DFT results

Within r2SCAN+rVV10, one He atom in amorphous phase of CaMgSi2O6 (at one cell's bottleneck, centred 1.92 Å from the nearest atom of the undisturbed glass, closest contact He to Ca 2.14 Å) (remark: not checked against measurements; a learned potential made the glass; bonds of the glass change; what the saddle joins is unconfirmed; the barrier is only a lower bound for its path) is found to have a barrier to permeation (highest point of the easiest path through the glass, relative to the free gas) of 0.87 eV, a barrier to diffusion (highest point of the easiest path through the glass, relative to the lowest site) of 0.80 eV and a zero-point correction to the barrier to permeation of 0.06 eV.
Within r2SCAN on r2SCAN+rVV10 geometries, one N2 molecule in borosilicate glass with a 4:15 molar ratio of boron to silicon (model composition Si30B8O72) (at one cell's bottleneck, in a ring of 6 Si, 2 B and 8 O atoms, centred 1.99 Å from the nearest atom of the undisturbed glass, closest contact N to O 2.64 Å) (remark: not checked against measurements; the glass is a bond-switching model) is found to have a barrier to permeation (highest point of the easiest path through the glass, relative to the free gas) of 0.96 eV and a barrier to diffusion (highest point of the easiest path through the glass, relative to the lowest site) of 1.07 eV.
Within rev-vdW-DF2 on r2SCAN+rVV10 geometries, one H2O molecule in amorphous phase of GeO2 (remark: not checked against measurements; a learned potential made the glass; in some cells what the saddle joins is unconfirmed, or one of the path's saddles is unconfirmed, so the barrier may be too low, or a lower path may be missing, or the gas only turns or shifts at the saddle) is found to have a barrier to permeation (highest point of the easiest path through the glass, relative to the free gas, median over 5 cells) of 0.00 eV and a barrier to diffusion (highest point of the easiest path through the glass, relative to the lowest site, median over 5 cells) of 0.78 eV.
One Ne atom in amorphous phase of MgAl2O4 (at one cell's bottleneck, in a ring of 2 Al, 2 Mg and 4 O atoms, centred 1.86 Å from the nearest atom of the undisturbed glass, closest contact Ne to Al 2.13 Å) was studied in r2SCAN on r2SCAN+rVV10 geometries (remark: not checked against measurements; a learned potential made the glass), where its barrier to permeation (highest point of the easiest path through the glass, relative to the free gas) equals 2.43 eV and its barrier to diffusion (highest point of the easiest path through the glass, relative to the lowest site) equals 2.28 eV.
Within PBE0-D3(BJ) on r2SCAN+rVV10 geometries, one H2O molecule in amorphous phase of GeSe (remark: not checked against measurements; a learned potential made the glass; in some cells a lower path may be missing, or what the saddle joins is unconfirmed, or the barrier is only a lower bound for its path) is found to have a barrier to permeation (highest point of the easiest path through the glass, relative to the free gas, median over 5 cells) of 0.71 eV and a barrier to diffusion (highest point of the easiest path through the glass, relative to the lowest site, median over 5 cells) of 1.20 eV.
Within r2SCAN+rVV10, one Kr atom in amorphous Al3O3N (at one cell's bottleneck, in a ring of 5 Al, 3 N and 2 O atoms, centred 1.85 Å from the nearest atom of the undisturbed glass, closest contact Kr to Al 2.33 Å) (remark: not checked against measurements; a learned potential made the glass; bonds of the glass change; a lower path may be missing) is found to have a barrier to permeation (highest point of the easiest path through the glass, relative to the free gas) of 7.81 eV, a barrier to diffusion (highest point of the easiest path through the glass, relative to the lowest site) of 5.01 eV and a zero-point correction to the barrier to permeation of 0.03 eV.
One He atom in amorphous phase of Ta3N5 (at one cell's bottleneck, in a ring of 4 Ta and 4 N atoms, centred 1.66 Å from the nearest atom of the undisturbed glass, closest contact He to N 1.94 Å) was studied in rev-vdW-DF2 on r2SCAN+rVV10 geometries (remark: not checked against measurements; a learned potential made the glass), where its barrier to permeation (highest point of the easiest path through the glass, relative to the free gas) equals 1.97 eV.
Within r2SCAN on r2SCAN+rVV10 geometries, one NO molecule in low-density amorphous SiO2 (at one cell's bottleneck, centred 3.44 Å from the nearest atom of the undisturbed glass, closest contact O to O 3.07 Å) (remark: not checked against measurements; the glass is a bond-switching model; the search can miss sites where the gas takes an electron or reacts; what the saddle joins is unconfirmed; the top is approximate, as no saddle converged) is found to have a barrier to permeation (highest point of the easiest path through the glass, relative to the free gas) of -0.06 eV and a barrier to diffusion (highest point of the easiest path through the glass, relative to the lowest site) of 0.09 eV.